HSE06 on r2SCAN geometries predicts that the recoil ejection of O from the surface of Si0.5Ge0.5(100)-(2×1), with one H on each dimer atom, then modified (added O: 3.3 per nm²) (kick along the outward normal to the O atom, which has 2 O-Si bonds to the surface and lies 1.36 Å below the highest atom, 1.22 nm² cell at 0 K) (remark: not checked against measurements) has a frozen-geometry removal energy E<sub>rem</sub> of neutral O of 8.40 eV.
r2SCAN+rVV10 on r2SCAN geometries gives the recoil ejection of H from the surface of pristine Cu(111) after an uptake of 13.7 H atoms nm⁻² (kick along the outward normal to the H atom, which has 3 H-Cu bonds to the surface and is outermost, 0.66 nm² cell at 0 K) (remark: the same calculation in r2SCAN missed its lab check on differences between elements' cohesive energies) a frozen-geometry removal energy E<sub>rem</sub> of neutral H of 2.72 eV.
r2SCAN+rVV10 on r2SCAN geometries predicts that the recoil ejection of F from the surface of GaN(10-10), with one F on each top Ga and one H on each top N (kick along the outward normal to the F atom, which has 1 F-Ga bond to the surface and is outermost, 0.99 nm² cell at 0 K) (remark: not checked against measurements) has a frozen-geometry removal energy E<sub>rem</sub> of neutral F of 5.78 eV.
r²SCAN gives the recoil ejection of Cl from the surface of bare low-quartz SiO<sub>2</sub>(0001), reconstructed with surface siloxane bridges, plus 0.7 added HCl per nm² (kick along the outward normal to the Cl atom, which has 1 Cl-Si bond to the surface and is outermost, 1.44 nm² cell at 0 K) (remark: not checked against measurements) a frozen-geometry removal energy E<sub>rem</sub> of neutral Cl of 5.01 eV.